Computed values

Ag8In3Sn (Imm2)
functional: r²SCAN+SOC
remark: doubtful: it includes the strain energy of another functional's geometry
energy of mixing from Ag2In and Ag2Sn in the Cmcm structure: -3.111 meV/atom